Simulation summary

When bromine adatom on the (111) surface of molybdenum is calculated with r2SCAN+rVV10//rev-vdW-DF2 (remark: the same calculation in rev-vdW-DF2 missed its lab check), the adsorption energy (negative if bound) is -4.31 eV and the formation energy (against HBr(g) and H2(g)) is -2.62 eV. We ran r2SCAN+rVV10//rev-vdW-DF2 on Ni(EtCp)2 adsorbed on Ni-terminated δ-Ni2Si(100) (axes b < a < c) (remark: the same calculation in rev-vdW-DF2 missed its lab check) and found that its adsorption energy (negative if bound) is -2.01 eV and its formation energy (against Ni(s), CH4(g) and H2(g)) is 14.61 eV. We ran HSE06-D3//r2SCAN+rVV10 on adsorbed SiH<sub>3</sub>(NiPr<sub>2</sub>) on a bare monoclinic HfO<sub>2</sub> (-111) surface (undissociated, 0.76 molecules/nm²) (remark: not checked against measurements; at best metastable, as a reacted form is lower in r2SCAN+rVV10) and found that its adsorption energy (negative if bound) is -1.55 eV. We ran optB88-vdW//rev-vdW-DF2 on AlCpCl2 adsorbed on Al/Ir-terminated IrAl(110) (remark: the same calculation in rev-vdW-DF2 missed its lab check) and found that its adsorption energy (negative if bound) is -2.91 eV and its formation energy (against Al(s), CH4(g), HCl(g) and H2(g)) is 0.51 eV. When adsorbed HI on Ru(0001) with preadsorbed O at 11.8 atoms/nm² (1.02 nm² of surface per periodic cell) is calculated with RPBE//rev-vdW-DF2 (remark: the same calculation in rev-vdW-DF2 missed its lab check on clean surfaces), the adsorption energy (negative if bound) is 0.20 eV. When atomic Cl adsorbed on a free monolayer of MoSe<sub>2</sub> (at an adsorbate coverage of 0.66 per square nanometre) is calculated with r2SCAN+rVV10 (remark: not checked against measurements), the adsorption energy (negative if bound) is -1.01 eV and the adsorption energy (against half a free Cl2 molecule) is 0.30 eV. We ran r2SCAN+rVV10 on AlHMe2 adsorbed on α-cristobalite SiO2(101) with 2.4 OSiMe3 and 2.4 OH per nm² (coverage 0.61 per nm², intact) (remark: not checked against measurements; distant slab atoms move, so it may depend on the cell's size; one of several forms of this termination; counts from the monomer, though the vapour can be largely dimers) and found that its adsorption energy (negative if bound) is -1.15 eV. When atomic O adsorbed on bare θ-TaN(0001), ending in Ta (at an adsorbate coverage of 1.12 per square nanometre) is calculated with RPBE (remark: the same calculation in r2SCAN+rVV10 missed its lab check; the surface is metastable, as it has a lower form), the adsorption energy (negative if bound) is -7.94 eV and the adsorption energy (against half a free O2 molecule) is -5.04 eV.